Simulation summary

clean AlN(10-10) slab, surface Al atom (bonded to 3 N, and to N of the adsorbate; 0.1 Å above the adsorbate-free surface's top heavy atom; one of 2 alike) beside intact adsorbed Hf(NEtMe)4, surface coverage 0.59 nm⁻² by r2SCAN on r2SCAN+rVV10 geometries (remark: partly dissociated, with a bond stretched by over 18%; at best metastable, as a reacted form is lower) => Q_Bader of Al (ground state) 2.39 e, Q_Bader of Al (final state, incl. core-hole charge) 2.67 e, max–min spread in initial-state Al 2p3/2 chemical shifts among like atoms 0.19 eV
In-Ga-Zn oxide (amorphous, 1:1:2 metal atomic ratio), O atom (bonded to 1 In and 3 Zn; 2.56 Å from the defect) at an O vacancy with one H 2.1 Å away (charge -1; as H on metal; the missing O was bonded to 1 Ga and 3 Zn; the metals nearest to the vacant site are Ga at 1.5 Å, Zn at 1.7 Å, Zn at 1.8 Å, Zn at 2.0 Å and Zn at 3.3 Å) by LAK on r2SCAN geometries (remark: such values missed their lab check; a learned potential made the glass; it may ionize in a larger cell; metals trap two of the electrons, and in HSE06 such forms are almost never as stable as charge +1) => ¹⁷O QCC (C_Q) -2.15 MHz